Computed values

Sn2CuIn [P4/mmm]
functional: HSE12s
calculated bandgap: 0.00 eV

V₄Ti₂CN₅ [P3m1], constrained to the Ti₂W₄CN₅ lattice
functional: r2SCAN meta-GGA
density of electronic states g(E) within roughly 0.4 eV on either side of the Fermi level: 0.355 states/eV per atom
spin polarisation in the vicinity of the Fermi level: -13.53 %
maximum atom-resolved spin moment: 0.703 Bohr magnetons

In₂ScYN₄ [C2/m], -1.2% (001) biaxial strain
functional: GGA-PBEsol
energy relative to the unstrained structure: 3.873 meV/atom
avg. in-plane stress (+ = tension): -4.205 GPa

Ta₂Na₂SeS₃ [P3m1]
functional: r2SCAN meta-GGA
remark: without LO-TO splitting
highest phonon wavenumber at q = 0 (without LO–TO splitting): 388 cm^-1